Simulation summary

AgAsO3 in R-3, no. 148; r²SCAN; density ρ 6.43 g cm⁻³; formation energy ΔEcp relative to the most competing phases -19 meV/atom; atomisation energy per atom 3.84 eV/atom
palladium lead selenide (Pd5PbSe2) in I4/mmm, no. 139; r²SCAN; density ρ 9.71 g cm⁻³; formation energy ΔEcp relative to the most competing phases 36 meV/atom; atomisation energy per atom 3.86 eV/atom; D(EF) 0.49 per eV per atom
Hf2MoTl intermetallic in P4/mmm, no. 123; r²SCAN; density ρ 13.51 g cm⁻³; formation energy ΔEcp relative to the most competing phases -55 meV/atom; D(EF) 0.52 per eV per atom
Sc4SbS3 in P63/mmc, no. 194; r²SCAN+rVV10; density ρ 4.31 g cm⁻³; formation energy ΔEcp relative to the most competing phases 33 meV/atom; atomisation energy per atom 5.49 eV/atom; D(EF) 0.52 per eV per atom
AlB2-type zirconium boride in P6/mmm, no. 191; r²SCAN; density ρ 6.07 g cm⁻³; atomisation energy per atom 7.07 eV/atom; D(EF) 0.092 per eV per atom; vs experiment: density 6.085 g/cm³, cohesive energy 484.15 kcal/mol (derived from formation enthalpy at 298 K)
scandium vanadium iron germanide (Sc4V23FeGe24) in C2, no. 5; r²SCAN; density ρ 6.70 g cm⁻³; formation energy ΔEcp relative to the most competing phases 8 meV/atom; atomisation energy per atom 4.71 eV/atom; D(EF) 0.26 per eV per atom
ordered Hf0.5Zr1.5N in Amm2, no. 38; r²SCAN; density ρ 8.33 g cm⁻³; formation energy ΔEcp relative to the most competing phases 3 meV/atom; atomisation energy per atom 6.87 eV/atom; D(EF) 0.42 per eV per atom
cubic perovskite BaMoO3 in Pm-3m; GGA-PBEsol; density ρ 7.25 g cm⁻³; formation energy ΔEcp relative to the most competing phases -40 meV/atom; D(EF) 0.36 per eV per atom; vs experiment: density 7.08 g/cm³ (cubic perovskite, theoretical density)
Th2Ni7 in R-3m; r²SCAN; density ρ 11.17 g cm⁻³; formation energy ΔEcp relative to the most competing phases 0 meV/atom; atomisation energy per atom 5.32 eV/atom; D(EF) 0.75 per eV per atom
magnesium cobalt vanadium oxide (Mg2CoV2O8) in Cmce, no. 64; r²SCAN+U; density ρ 3.91 g cm⁻³; formation energy ΔEcp relative to the most competing phases -3 meV/atom
Ho2Au3Al4Si2 in Cmmm; r²SCAN; density ρ 8.71 g cm⁻³; formation energy ΔEcp relative to the most competing phases -22 meV/atom; D(EF) 0.27 per eV per atom
AgCu8B8C31N32 in Cm; r²SCAN; density ρ 2.00 g cm⁻³; formation energy ΔEcp relative to the most competing phases 548 meV/atom; atomisation energy per atom 5.64 eV/atom
bismuth copper scandium oxide (BiCu18Sc17O36) in P-3m1, no. 164; r²SCANh; density ρ 4.82 g cm⁻³; formation energy ΔEcp relative to the most competing phases 16 meV/atom
Ca8Mg8(NO4)(AsO4)7F8 in C2, no. 5; r²SCAN; density ρ 3.73 g cm⁻³; formation energy ΔEcp relative to the most competing phases 30 meV/atom; atomisation energy per atom 5.02 eV/atom
Rb2CaBr4 in I4/mmm; r²SCAN+rVV10; density ρ 3.31 g cm⁻³; formation energy ΔEcp relative to the most competing phases 38 meV/atom; atomisation energy per atom 3.52 eV/atom
Pd in Fm-3m; r²SCAN; density ρ 11.80 g cm⁻³; formation energy ΔEcp relative to the most competing phases 0 meV/atom; atomisation energy per atom 4.10 eV/atom; D(EF) 1.38 per eV per atom; vs experiment: density 12.02 g/cm³ (at STP), cohesive energy 3.89 eV per atom (fcc)
bismuth indium sulfide (Bi3In4S10) in P-1, no. 2; r²SCAN+rVV10; density ρ 5.98 g cm⁻³; formation energy ΔEcp relative to the most competing phases -1 meV/atom; atomisation energy per atom 3.52 eV/atom
MnPtZn2 in Fm-3m; r²SCAN; density ρ 11.24 g cm⁻³; formation energy ΔEcp relative to the most competing phases 37 meV/atom; atomisation energy per atom 3.42 eV/atom; D(EF) 0.30 per eV per atom
K5CuSb2 in R-3m; r²SCAN+rVV10; density ρ 2.99 g cm⁻³; formation energy ΔEcp relative to the most competing phases 4 meV/atom; atomisation energy per atom 2.27 eV/atom
Hf6C2N3 in P-31m; r²SCAN; density ρ 13.21 g cm⁻³; formation energy ΔEcp relative to the most competing phases 114 meV/atom; atomisation energy per atom 7.56 eV/atom; D(EF) 0.25 per eV per atom
ScCu5Ga7 in Imm2; r²SCAN; density ρ 7.58 g cm⁻³; formation energy ΔEcp relative to the most competing phases 31 meV/atom; atomisation energy per atom 3.56 eV/atom; D(EF) 0.24 per eV per atom
praseodymium scandium cobalt antimonide (Pr3ScCo8Sb8) in P4/mmm, no. 123; r²SCAN; density ρ 8.03 g cm⁻³; formation energy ΔEcp relative to the most competing phases 217 meV/atom; D(EF) 0.37 per eV per atom
manganese nitride (Mn3N) in P6322, no. 182; r²SCAN; density ρ 6.25 g cm⁻³; formation energy ΔEcp relative to the most competing phases 45 meV/atom; atomisation energy per atom 3.95 eV/atom; D(EF) 0.46 per eV per atom
gadolinium bismuth selenide (GdBiSe3) in R3m, no. 160; r²SCAN+rVV10; density ρ 6.91 g cm⁻³; formation energy ΔEcp relative to the most competing phases 53 meV/atom; atomisation energy per atom 4.22 eV/atom
lanthanum oxide (La4O) in Pm-3m, no. 221; r²SCAN+rVV10; density ρ 6.88 g cm⁻³; formation energy ΔEcp relative to the most competing phases 18 meV/atom; atomisation energy per atom 5.19 eV/atom; D(EF) 1.07 per eV per atom
copper magnesium aluminum telluride (CuMg2AlTe4) in Pmn21, no. 31; r²SCAN+rVV10; density ρ 4.47 g cm⁻³; formation energy ΔEcp relative to the most competing phases 26 meV/atom; atomisation energy per atom 3.36 eV/atom
zirconium triselenide in P21/m, no. 11; r²SCAN+D4; density ρ 5.59 g cm⁻³; formation energy ΔEcp relative to the most competing phases -58 meV/atom
CeRuAl intermetallic in Pnma, no. 62; r²SCAN; density ρ 7.65 g cm⁻³; formation energy ΔEcp relative to the most competing phases 43 meV/atom; atomisation energy per atom 5.23 eV/atom; D(EF) 0.88 per eV per atom
Co3In2O8 in C2/m; r²SCAN+U; density ρ 6.55 g cm⁻³; formation energy ΔEcp relative to the most competing phases 55 meV/atom; D(EF) 0.21 per eV per atom
lithium tin sulfide (Li2Sn2S3) in C2/c, no. 15; r²SCAN+rVV10; density ρ 3.84 g cm⁻³; formation energy ΔEcp relative to the most competing phases 44 meV/atom; atomisation energy per atom 3.67 eV/atom
vanadium metal in Im-3m, no. 229; r²SCAN; density ρ 6.38 g cm⁻³; formation energy ΔEcp relative to the most competing phases -1 meV/atom; atomisation energy per atom 4.65 eV/atom; D(EF) 1.67 per eV per atom; vs experiment: density 6.09 g/cm³ (298 K, X-ray density), cohesive energy 5.28 eV per atom (heat of sublimation)
Ba2GeTe2Se2 in P21/m, no. 11; r²SCAN+rVV10; density ρ 5.34 g cm⁻³; formation energy ΔEcp relative to the most competing phases -10 meV/atom; atomisation energy per atom 4.16 eV/atom